r2SCAN run on Sr3As2 (Cmcm, orthorhombic), no spin finished: ΔEf = -1.30 eV atom⁻¹; vs experiment: Sr3As2 (phase not stated): formation enthalpy = -147.3 kcal/mol (298 K)
r2SCAN+U run on CuMn2F6 (C2/m, monoclinic) finished: ΔEf = -2.53 eV atom⁻¹
r2SCAN+U run on BaNi2SiO6 (C2/m, monoclinic) finished: ΔEf = -2.10 eV atom⁻¹
r2SCAN run on LuGaO (C2/c, monoclinic) finished: ΔEf = -2.30 eV atom⁻¹
r2SCAN run on SrCrTiO6 (P-1, triclinic) finished: ΔEf = -2.75 eV atom⁻¹
r2SCAN run on Zr2Os3Zn (P6_3/mmc, hexagonal) finished: ΔEf = -0.33 eV atom⁻¹
r2SCAN+U+rVV10 run on Co2In2ZrTeO10 (P21/c) finished: ΔEf = -1.91 eV atom⁻¹
r2SCAN run on AlB2-type YB2 (P6/mmm) finished: ΔEf = -0.63 eV atom⁻¹
r2SCAN+rVV10 run on Sn2BiF (P1) finished: ΔEf = -0.85 eV atom⁻¹
r2SCANh run on MnCoAs (F-43m, cubic) finished: ΔEf = -0.19 eV atom⁻¹
r2SCAN run on Mg2MoO5 (P2_1/m, monoclinic) finished: ΔEf = -2.52 eV atom⁻¹
r2SCAN run on Sr3V2MoGe3 (Pmma, orthorhombic) finished: ΔEf = -0.48 eV atom⁻¹